DFT results

| Formula | Space group | Case | Method | Remark | Result |
|---|---|---|---|---|---|
| DyVO3 | P21/c | - | HSE06 | 4f levels left out | theoretical bandgap 2.79 eV |
| takedaite (Ca3(BO3)2) | - | Cl_O, in the growth that favours it most | r2SCAN with HSE06 band edges | - | formation energy at the VBM for charge state +1 -0.82 eV |
| Li3PbMnO6 | P1 | - | r2SCAN | - | hole effective mass m_h* at 17° to the [1−1−1] axis 3.4 m_0; hole effective mass m_h* at 14° to the [1−11] axis 6.2 m_0; hole effective mass m_h* at 15° to the [11−1] axis 13 m_0 |
| CaGaTeO6 | P-31c | - | HSE06 | - | highest O on-site moment magnitude within atom-centered spheres 0.35 μ_B |
| SrZrNi10 | Pmmm | - | r2SCAN + spin-orbit coupling | - | magnetocrystalline anisotropy coefficient 0.40 MJ/m³; MCA energy 0.040 meV per magnetic atom; anisotropy field B_a 3.7 T; magnetic hardness parameter κ 2.57; theoretical limit of the magnetic energy product (BH)_max 15 kJ/m³ |
| La(H2PO2)3 | P-1 | electrons | HSE06 + spin-orbit coupling | - | Seebeck coefficient α for a doping density of 1e+18/cm³ at 900 K -786 μV/K; Seebeck coefficient α for a doping density of 1e+19/cm³ at 900 K -587 μV/K; Seebeck coefficient α for a doping density of 1e+20/cm³ at 900 K -389 μV/K; Seebeck coefficient α for a doping density of 1e+21/cm³ at 900 K -191 μV/K |
| Tl2Fe2Cl7 | Cm | - | r2SCAN+U+rVV10 | - | net magnetic moment μ 0.00 μB per atom |
| Gd3OsAl3Ge2 | P-62m | - | r2SCAN | - | asymmetry parameter of the electric field gradient at Gd 0.22; principal component of the electric field gradient at the osmium site -8.41 ×10²¹ V/m²; asymmetry parameter of the electric field gradient at Os 0.00 |